| crystal | system | method | remark | activation energy relative to the separately adsorbed reactants [eV] |
|---|---|---|---|---|
| hydrogen-assisted abstraction RuCl2(CO)3* + H* → RuCl(CO)3* + HCl* on Ru(0001) precovered with 9.8 H per nm² | simulation cell of 1.02 nm² in the surface plane | rev-vdW-DF2 | this method missed its lab check on clean surfaces' barriers; the barrier may be too high, as the path starts above the reactants' lowest state; the barrier may be too low, as DFT didn't follow the whole path; DFT didn't follow the whole path | 1.47 |
| RhCl(PF3)2 + Si → Rh(PF3)2 + SiCl reaction with all species adsorbed on Rh(211) | - | rev-vdW-DF2 | this method missed its lab check; a bond is so stretched that an adsorbate may be little more than its pieces; a lower path, on which other bonds change too, may exist; the barrier may be far too high, as the path may not begin at the reactant's lowest pose | 1.61 |